Simulation summary

r2SCAN+rVV10 gives the HfB2(11-20)/ferroelectric orthorhombic HfO2(100) interface (remark: this method failed a lab check: work of separation) a work per unit area to separate the interface into two free surfaces of 2.49 J m⁻². r2SCAN+rVV10 with HSE06 band edges gives the Co2FeSi(110)/GdGaO3(001) interface (remark: this method failed a lab check: a barrier's change between two metals on one substrate; 4f levels left out) an n-type Schottky barrier of 2.09 eV and a p-type Schottky barrier of 3.73 eV. r2SCAN with HSE06 band edges gives CoW on amorphous SiO2 (remark: a learned potential made the glass; doubtful) a p-type Schottky barrier of 4.869 eV. r2SCAN+rVV10 gives the TaB(010)/cubic GaN(100) interface a shortest interatomic distance across the interface of 2.11 angstrom and an interfacial dipole of -2.92 eV. r2SCAN+rVV10 with HSE06 band edges gives the TbMg(100)/ZnSe(100) interface (remark: this method failed a lab check: a barrier's change between two metals on one substrate; 4f levels left out) an n-type Schottky barrier of 0.76 eV and a p-type Schottky barrier of 1.58 eV. r2SCAN with hybrid band edges predicts that amorphous Ge0.8B0.2O1.9 on 4H-SiC (remark: a learned potential made the glass; this method failed a lab check: barrier for electrons) has a conduction band offset (insulator relative to the semiconductor) of 0.392 eV. r2SCAN with hybrid band edges gives the amorphous HfxTi1−xO2 (x = 0.7)/Ge heterojunction (remark: a learned potential made the glass; this method failed its lab check) a conduction band offset (insulator relative to the semiconductor) of 1.881 eV and a valence band offset (hole barrier) of 2.792 eV. HSE06 predicts that the ZnGeP2(101)/ZnSiAs2(101) heterojunction, lattice match 2 (remark: not checked against measurements) has a valence band discontinuity ΔE_v (positive if higher in the film) of -0.29 eV and a conduction band discontinuity ΔE_c (positive if higher in the film) of -0.12 eV. a dielectric-dependent hybrid with spin–orbit coupling gives the junction between BaTiO3 and NaTaxNb1−xO3 (x = 0.75) on GdScO3(001) (remark: this method failed a lab check: barrier for electrons) a conduction band discontinuity ΔE_c (positive if higher in the second layer) of 0.159 eV. r2SCAN with HSE06 band edges predicts that 6H-SiC(0001) covered by ZrIr3 (remark: this method failed its lab check) has an n-type Schottky barrier of 1.02 eV and a p-type Schottky barrier of 1.88 eV. r2SCAN+rVV10 gives the Bi(0001)/rhombohedral BaTiO3(11-20) interface a shortest interatomic distance across the interface of 3.07 angstrom and an interfacial dipole of 0.30 eV. r2SCAN+rVV10 with HSE06 band edges predicts that the Gd3GaO6(110)/Bi2Se3O10(100) heterojunction (remark: 4f levels left out) has a valence band discontinuity ΔE_v (positive if higher in the film) of 1.90 eV.